DFT results

| compound | symmetry | case | method | remark | result |
|---|---|---|---|---|---|
| amorphous In-Ga-Zn-O (In:Ga:Zn = 1:1:2) | - | Zn atom (neighbours O at 2.02, 2.10, 2.15 and 2.27 Å; H at 1.69 Å; nearest metal In at 3.01 Å; 1.69 Å from the defect) at an O vacancy holding two H (charge 0; as two H on metals; the missing O was bonded to 1 In and 3 Zn; nearest metals Zn at 1.8 Å, In at 2.1 Å, Zn at 2.1 Å, Zn at 2.6 Å and Zn at 3.5 Å) | r2SCAN ΔSCF | not checked against measurements; a learned potential made the glass | zinc 2p core-level binding energy minus its mean value in the film without defects 0.29 eV |
| gaseous MoMeF4 | - | name: tetrafluoro(methyl)molybdenum | binary-encounter-Bethe (BEB) theory on Hartree-Fock orbitals with an ωB97M-V threshold | not checked against measurements; Hartree-Fock's electronic state may differ from DFT's | electron-impact ionisation rate coefficient for Maxwellian electrons at kT = 2 eV 5.5e-17 m³/s; electron-impact ionisation rate coefficient for Maxwellian electrons at kT = 3 eV 5.8e-16 m³/s; electron-impact ionisation rate coefficient for Maxwellian electrons at kT = 5 eV 5.4e-15 m³/s; electron-impact ionisation rate coefficient for Maxwellian electrons at kT = 10 eV 4.1e-14 m³/s |
| amorphous Al2O3 with 7.2 OH per nm² | - | reaction [C5H7O2]* + Mo(C6H6)2 → [C5H7O2]Mo(C6H6)* + C6H6 at a full inhibitor layer of acetylacetone (enol) (bound by Hacac + OH* → C5H7O2* + H2O; 3.6 per nm²), 1.11 nm² cell | HSE06-D3(BJ)//r2SCAN+rVV10 | not checked against measurements; from a constrained structure, not a true saddle; one patch of a glass that a learned potential made; the slab has a lower form; the top may be a constrained point on the way into the layer; the true top may be higher | activation barrier from the adsorbed state 2.21 eV |
| near-interface oxygen vacancy at Al2O3/4H-SiC(0001) | - | 5.4 Å into the amorphous Al2O3 from interface 1, the Si face, (0001), of 4H-SiC against Al2O3, at a site bonded to 3 Al, Fermi level at the VBM of 4H-SiC, against O2 molecules | HSE | one site in one model; not checked against measurements | E_f (q = +1) 6.82 eV; E_f (q = 0) 6.69 eV |
| bare Si(100), with buckled dimers (p(2×2)) | - | reaction SiH4 → SiH3* + H*, 1.18 nm² cell | HSE06-D3(BJ)//r2SCAN+rVV10 | r2SCAN+rVV10 missed its lab check on barriers; a lower path may exist | activation barrier from the adsorbed state 0.32 eV; transition-state level, with the zero of energy at the separated reactants -0.25 eV |
| Pd5Pb3 | C2/c | structure relaxed with r2SCAN, axes chosen so that a > b > c | GGA-PBEsol | - | ⟨vF⟩ 3.85 ×10⁵ m/s |
| alpha-germanium | - | (S_Ge–O_i) defect complex, at the measured lattice, charge 0, atom: S with 3 Ge at 2.32 to 2.41 Å and 1 O at 2.91 Å, part of the defect | HSE06 ΔSCF on r2SCAN geometries | such values missed their lab check, which had only other elements; one k-point can split like atoms by about 0.3 eV | S 2p core-level shift with respect to S_Ge in the 0 charge state -0.10 eV |
| rutile germania | P4_2/mnm | Al_Ge center, charge 0, spin 1/2, about Cs symmetry, nucleus: O with 3 Ge at 1.87 to 1.93 Å, 2.65 Å from the atom with the most spin, mean of 2 alike | r2SCAN on HSE06 geometries | in a test radical the isotropic part was over 25% off the all-electron value | isotropic ¹⁷O HFCC -2.48 MHz; ¹⁷O dipolar hyperfine coupling T (A∥ = a_iso + 2T) -4.84 MHz |
| CH2C* + O* → CHC* + OH* step on the (111) surface of Mo | - | - | optB88-vdW//rev-vdW-DF2 | not checked against measurements | reaction energy for separately adsorbed reactants and products 0.04 eV |
| the gas-phase dissociation AlBr3(NHMe2)⁻ → AlBr3⁻ + HNMe2 | - | - | ωB97M-V//ωB97X-D3(BJ) | not checked against measurements | fragmentation energy at 0 K 0.42 eV |
| amorphous In-Ga-Zn-O (In:Ga:Zn = 4:2:3) | - | O atom (of a hydroxyl; neighbours Zn at 2.01 Å (which has 4 O), Zn at 2.26 Å (5 O), In at 2.32 Å (6 O); H at 0.970 Å; 0.97 Å from the defect) at interstitial H (charge -1; as a hydroxyl; nearest metals Zn at 2.3 Å, Zn at 2.5 Å, Zn at 2.7 Å, In at 2.7 Å and In at 2.8 Å) | HSE06 ΔSCF on r2SCAN geometries | a learned potential made the glass; it may ionize in a larger cell; metals trap two of the electrons, and in HSE06 such forms are almost never as stable as charge +1; without the cell's charged background, about 0.2 eV higher per unit of positive charge | oxygen 1s core-level binding energy minus its mean value in the film without defects 1.60 eV |
| free pair of neutral scandium and zirconium atoms | - | lowest state found, head-on (180° c.m. scattering), c.m. energies | scalar-relativistic LDA | not checked against measurements | closest-approach distance at 1 eV 1.685 Å; closest-approach distance at 3 eV 1.621 Å; closest-approach distance at 10 eV 1.485 Å; closest-approach distance at 30 eV 1.293 Å; closest-approach distance at 100 eV 1.038 Å; closest-approach distance at 300 eV 0.807 Å |
| Ir(111), with a quarter layer of O in fcc hollows (2×2) | - | Si atom (bonded to 3 H and N; one of 3 alike) of intact adsorbed trisilylamine, coverage 0.98 per nm² | r2SCAN ΔSCF on r2SCAN+rVV10 geometries | its lab check passed, but had no case like this; at best metastable, as a reacted form is lower | Si 2p3/2 BE (vs. EF, one-point calibration to experiment) 100.56 eV |
| clean TiN(100) | - | bis(dimethylamino)dimethylsilane adsorbed, simulation cell cross-section 1.16 nm² | transition-state theory on optB88-vdW//r2SCAN+rVV10 | not checked against measurements | Arrhenius parameter Ea of molecular desorption at 250 °C 1.28 eV; log10 of the rate coefficient for molecular desorption in s⁻¹ at 150 °C 5.2; log10 of the rate coefficient for molecular desorption in s⁻¹ at 250 °C 8.2; log10 of the rate coefficient for molecular desorption in s⁻¹ at 350 °C 10.1; log10 of the rate coefficient for molecular desorption in s⁻¹ at 450 °C 11.5 |
| wurtzite ZnO | P63mc | Al on Zn's site next to a vacancy of Zn, charge +1, spin 1, about Cs symmetry, nucleus: O with 4 Zn at 1.95 to 1.99 Å, 3.02 Å from the atom with the most spin, mean of 2 alike | r2SCAN on HSE06 geometries | in a test radical the isotropic part was over 25% off the all-electron value | isotropic ¹⁷O HFCC -2.90 MHz; ¹⁷O dipolar hyperfine coupling T (A∥ = a_iso + 2T) -4.17 MHz |
| free pair of neutral strontium and bismuth atoms | - | lowest-energy electronic solution found, vs. two non-interacting atoms | scalar-relativistic CCSD(T) | not checked against measurements; lacks spin-orbit coupling, which matters here | E_int at R = 1.8 Å 16.17 eV; E_int at R = 2 Å 8.032 eV; E_int at R = 2.2 Å 3.814 eV; E_int at R = 2.4 Å 1.672 eV |
| diffusion of the interstitial O in bulk CsCl-type RhAl | - | - | r²SCAN | not checked against measurements | activation barrier for migration 0.45 eV |
| NiCo2S4 | Fd-3m | r2SCAN structure | PBEsol + Boltzmann transport with a constant mean free path | the same calculation in r2SCAN missed its lab check | effective carrier density derived from the magnitude of the averaged Hall coefficient at 295 K 0.999 ×10²² cm⁻³; Hall mobility per nanometre of carrier mean free path (T = 295 K) 2.53 cm2/V·s |
| H at the coincidence interface of Cu(111) with β-Si3N4(0001) | - | one solute atom per 0.50 nm², matched at 9:1 surface cells, rotated by 0°, Si3N4 strained by -0.3% and -0.3% | GGA-PBEsol | the same calculation in r2SCAN missed its lab check; an idealized interface, with no sites tried inside the Si3N4; the fracture surfaces are metastable; the conductor would break within itself first | solute-induced change in the work of separation per solute atom in the Rice-Wang model, solute on the Cu side after fracture (negative = embrittling) -0.71 eV |
| gas-phase reaction Ir(acac)(cod) → Ir(CH3)(cod) + CH3C(O)CHCO | - | acac: acetylacetonate, cod: 1,5-cyclooctadiene | transition-state theory on PBE0-D3(BJ) with Lindemann falloff | the same calculation in ωB97M-V missed its lab check on main-group rates; the saddle lies below the separated products; a bond opens before this saddle, over an unknown barrier | log10 of the upper limit to the rate constant in s⁻¹ at 300 °C in 100 Pa of N2 -7.1 |
| InGaZnO4 | P2/m | W on In's site next to a vacancy of In, Ga and Zn ordered in rows, charge +2, spin 1, on the In site with 6 O at a mean 2.19 Å and the In site with 6 O at a mean 2.19 Å, about C2 symmetry, nucleus: Ga with 5 O at 1.87 to 2.21 Å, 3.83 Å from the atom with the most spin, mean of 2 alike | PBEsol on HSE06 geometries | the isotropic part lacks core polarization | ⁶⁹Ga isotropic hyperfine coupling -7.13 MHz; axial hyperfine coupling constant b of ⁶⁹Ga (with A∥ = a + 2b) 0.08 MHz |
| the reaction CH2CNHCH* → CH2CNHC* + H* on Ru(0001) | - | - | r2SCAN+rVV10//rev-vdW-DF2 | the same calculation in rev-vdW-DF2 missed its lab check | reaction barrier measured from the adsorbed reactant 0.43 eV |
| monoclinic zirconium dioxide | P2_1/c | Fe_Zr center, charge +1, spin 5/2, about C1 symmetry, nucleus: Zr with 7 O at 2.04 to 2.29 Å, 3.15 Å from the atom with the most spin | PBEsol on HSE06 geometries | hardly checked against measurements for such a metal; not a gapped ground state in this method; the isotropic part is numerically unsure by about 3 MHz; the isotropic part lacks core polarization | isotropic hyperfine parameter a for zirconium-91 -2.79 MHz |
| free pair of neutral helium and indium atoms | - | lowest-energy electronic solution found, vs. two non-interacting atoms | scalar-relativistic Hartree-Fock | not checked against measurements | E_int at R = 1.3 Å 7.159 eV; E_int at R = 1.4 Å 4.981 eV; E_int at R = 1.5 Å 3.537 eV; E_int at R = 1.6 Å 2.559 eV; E_int at R = 1.8 Å 1.404 eV; E_int at R = 2 Å 0.802 eV |